{"compound": "MgCo8Al7", "space_group": "Pm-3m", "method": "revTPSS", "ρ_calc [g/cm^3]": 6.23, "density of states at the Fermi level [per eV per atom]": 0.22}
{"compound": "ThAgSbO", "space_group": "P4/nmm", "method": "r2SCAN meta-GGA", "ρ_calc [g/cm^3]": 9.63, "decomposition energy ΔEd (compound minus competing phases) [meV per atom]": 26, "atomisation energy per atom [eV/atom]": 5.43}
{"compound": "MoSi₇Se₈S₇Cl", "space_group": "P1, triclinic", "method": "r2SCAN+rVV10", "ρ_calc [g/cm^3]": 3.34, "decomposition energy ΔEd (compound minus competing phases) [meV per atom]": 114, "atomisation energy per atom [eV/atom]": 4.07}
{"compound": "Li3Ni2Ga3", "space_group": "R-3m", "method": "r2SCAN meta-GGA", "ρ_calc [g/cm^3]": 5.63, "atomisation energy per atom [eV/atom]": 3.16, "density of states at the Fermi level [per eV per atom]": 0.322}
{"compound": "BaHf₂TiN₄", "space_group": "R3̄m, rhombohedral", "method": "r2SCAN meta-GGA", "ρ_calc [g/cm^3]": 9.60, "decomposition energy ΔEd (compound minus competing phases) [meV per atom]": 106, "atomisation energy per atom [eV/atom]": 6.47, "density of states at the Fermi level [per eV per atom]": 0.29}
{"compound": "Gd₄PdGa₁₂", "space_group": "Im3̄m, cubic", "method": "r2SCAN meta-GGA", "ρ_calc [g/cm^3]": 8.16, "decomposition energy ΔEd (compound minus competing phases) [meV per atom]": -6, "atomisation energy per atom [eV/atom]": 3.82, "density of states at the Fermi level [per eV per atom]": 0.19}
{"compound": "Li2YPt3", "space_group": "P6/mmm", "method": "r2SCAN meta-GGA", "ρ_calc [g/cm^3]": 11.84, "decomposition energy ΔEd (compound minus competing phases) [meV per atom]": 74, "atomisation energy per atom [eV/atom]": 4.88, "density of states at the Fermi level [per eV per atom]": 0.49}
{"compound": "1T-NbS₂", "system": "spin polarisation off", "method": "r2SCAN+rVV10", "ρ_calc [g/cm^3]": 4.47, "atomisation energy per atom [eV/atom]": 5.49, "density of states at the Fermi level [per eV per atom]": 0.64, "experimental value": "NbS2 (phase not stated): density = 4.4 g/cm³, cohesive energy = 5.68 eV per atom"}
{"compound": "SbB₃N₃F₃", "space_group": "P2₁, monoclinic", "method": "r2SCAN+rVV10", "ρ_calc [g/cm^3]": 3.39, "decomposition energy ΔEd (compound minus competing phases) [meV per atom]": 33, "atomisation energy per atom [eV/atom]": 5.66}
{"compound": "Na₄MoO₅", "space_group": "P1̄, triclinic", "method": "r2SCAN meta-GGA", "ρ_calc [g/cm^3]": 3.58, "decomposition energy ΔEd (compound minus competing phases) [meV per atom]": -84, "atomisation energy per atom [eV/atom]": 4.47}
{"compound": "CuZnNiTeO₆", "space_group": "Ibca, orthorhombic", "method": "r2SCAN meta-GGA", "ρ_calc [g/cm^3]": 6.26, "decomposition energy ΔEd (compound minus competing phases) [meV per atom]": 22, "atomisation energy per atom [eV/atom]": 4.09}
{"compound": "HgZr₅N₄", "space_group": "R3̄m, rhombohedral", "method": "revTPSS", "ρ_calc [g/cm^3]": 8.41, "density of states at the Fermi level [per eV per atom]": 0.54}
{"compound": "MgMo6Cl14", "space_group": "R-3", "method": "r2SCAN+rVV10", "ρ_calc [g/cm^3]": 3.54, "decomposition energy ΔEd (compound minus competing phases) [meV per atom]": -3, "atomisation energy per atom [eV/atom]": 4.00}
{"compound": "Ag₁₄Sb₁₂O₃₇", "space_group": "R3, rhombohedral", "method": "r2SCAN meta-GGA", "ρ_calc [g/cm^3]": 7.03, "decomposition energy ΔEd (compound minus competing phases) [meV per atom]": 39}
{"compound": "Ir₂Te₃", "space_group": "R3̄c, rhombohedral", "method": "r2SCAN meta-GGA", "ρ_calc [g/cm^3]": 10.93, "decomposition energy ΔEd (compound minus competing phases) [meV per atom]": 55, "atomisation energy per atom [eV/atom]": 4.47, "density of states at the Fermi level [per eV per atom]": 0.05}
{"compound": "CaHf₂N₂", "space_group": "P3m1, trigonal", "method": "r2SCAN meta-GGA", "ρ_calc [g/cm^3]": 9.26, "atomisation energy per atom [eV/atom]": 6.28, "density of states at the Fermi level [per eV per atom]": 0.152}
{"compound": "NaTe₂", "space_group": "I4/mcm, tetragonal", "method": "r2SCAN meta-GGA", "ρ_calc [g/cm^3]": 4.92, "decomposition energy ΔEd (compound minus competing phases) [meV per atom]": 93, "density of states at the Fermi level [per eV per atom]": 0.30}
{"compound": "La₃AuN", "space_group": "Pnma, orthorhombic", "method": "r2SCAN meta-GGA", "ρ_calc [g/cm^3]": 8.11, "decomposition energy ΔEd (compound minus competing phases) [meV per atom]": -34, "atomisation energy per atom [eV/atom]": 5.03, "density of states at the Fermi level [per eV per atom]": 0.56}
{"compound": "LuCoAl", "space_group": "Pnma, orthorhombic", "method": "r2SCAN meta-GGA", "ρ_calc [g/cm^3]": 8.56, "decomposition energy ΔEd (compound minus competing phases) [meV per atom]": 15, "atomisation energy per atom [eV/atom]": 4.60, "density of states at the Fermi level [per eV per atom]": 0.42}
{"compound": "NaLi₂Sb", "space_group": "Fm3̄m, cubic", "method": "r2SCAN+rVV10", "ρ_calc [g/cm^3]": 3.39, "decomposition energy ΔEd (compound minus competing phases) [meV per atom]": -17, "atomisation energy per atom [eV/atom]": 2.49}
{"compound": "VAs", "space_group": "P63/mmc", "method": "r2SCAN+rVV10", "ρ_calc [g/cm^3]": 6.33, "decomposition energy ΔEd (compound minus competing phases) [meV per atom]": 114, "atomisation energy per atom [eV/atom]": 4.55, "density of states at the Fermi level [per eV per atom]": 0.31, "experimental value": "VAs (Pnma): density = 6.28 g/cm³"}
{"compound": "Mg8Hg4Ti8O11", "space_group": "R-3m", "method": "r2SCAN meta-GGA", "ρ_calc [g/cm^3]": 6.73, "decomposition energy ΔEd (compound minus competing phases) [meV per atom]": 48, "atomisation energy per atom [eV/atom]": 4.80, "density of states at the Fermi level [per eV per atom]": 0.24}
{"compound": "Zr₃Ni₃Sb₄", "space_group": "I4̄3d, cubic", "method": "r2SCAN meta-GGA", "ρ_calc [g/cm^3]": 8.28, "decomposition energy ΔEd (compound minus competing phases) [meV per atom]": 16, "atomisation energy per atom [eV/atom]": 4.84}
{"compound": "ScMn₂N", "space_group": "P4/nmm, tetragonal", "method": "r2SCAN meta-GGA", "ρ_calc [g/cm^3]": 5.41, "decomposition energy ΔEd (compound minus competing phases) [meV per atom]": 75, "atomisation energy per atom [eV/atom]": 4.83, "density of states at the Fermi level [per eV per atom]": 0.36}